Crystal & Space group & System & Theory & Result \\
\hline
Pd$_{4}$CaO$_{8}$ & R$\bar{3}$m, no. 166 & on the lattice of BaPd4O8 & r2SCAN & mean NN distance 2.093 Å; average nearest-neighbor distance at the 6-coordinate Ca site 2.617 Å \\
InRu$_{4}$Nb$_{3}$ & R$\bar{3}$m, no. 166 & +1.5% biaxial strain in the (0001) plane, other dimensions held & r2SCAN & mean NN distance 2.683 Å; shortest bond length from Nb to its first coordination sphere 2.644 Å; maximum first-shell bond length around niobium 3.215 Å \\
Ru$_{5}$Ge & Cmmm, no. 65 & +1.5% shear strain between [001] and [100] & r2SCAN & mean NN distance 2.602 Å; shortest bond length from Ge to its first coordination sphere 2.654 Å; maximum first-shell bond length around germanium 2.781 Å \\
CdV2O6 & Amm2 & on the lattice of ZnV2O6 & HSE06 & mean NN distance 1.739 Å; average nearest-neighbor distance at the 5-coordinate Cd site 2.115 Å \\
Pd7Ni2Sn2Sb & P-3m1 & on the lattice of Cu7Ni2Sn2Sb & PBEsol & mean NN distance 2.574 Å; first-shell ⟨d⟩ at the Pd site 2.725 Å \\
IrSrGe$_{3}$ & I4mm, no. 107 & +1.5% uniaxial strain along [110], other dimensions held & r2SCAN & mean NN distance 2.615 Å; shortest bond length from Sr to its first coordination sphere 3.290 Å; maximum first-shell bond length around strontium 3.558 Å \\
TlSe-type GaInSe$_{2}$ & - & +3.6% biaxial strain in the (001) plane, other dimensions held & r2SCAN & mean NN distance 2.621 Å; shortest bond length from Ga to its first coordination sphere 2.440 Å; maximum first-shell bond length around gallium 2.440 Å \\
Pt$_{8}$Ti & I4/mmm, no. 139 & -3% uniaxial strain along [110], other dimensions held & r2SCAN & mean NN distance 2.693 Å; shortest bond length from Pt to its first coordination sphere 2.674 Å; maximum first-shell bond length around platinum 2.846 Å \\
Mn$_{2}$STe & Pmc2$_{1}$, no. 26 & on the lattice of Mg2STe & PBEsol & mean NN distance 2.534 Å; average nearest-neighbor distance at the 4-coordinate Mn site 2.619 Å \\
SnRh$_{2}$Np$_{2}$ & P4/mbm, no. 127 & +3% uniaxial strain along [001], other dimensions held & PBEsol & mean NN distance 2.789 Å; shortest bond length from Rh to its first coordination sphere 2.766 Å; maximum first-shell bond length around rhodium 2.920 Å \\
C4H14Br2CoN2O6 & P21/c & on the lattice of C4H14Cl2CoN2O6 & PBEsol & mean NN distance 1.180 Å; average nearest-neighbor distance at the 5-coordinate Br site 2.402 Å \\
MoHfSr$_{2}$O$_{6}$ & Fm$\bar{3}$m, no. 225 & on the lattice of Ba2HfMoO6 & r2SCAN & mean NN distance 2.210 Å; average nearest-neighbor distance at the 12-coordinate Sr site 2.901 Å \\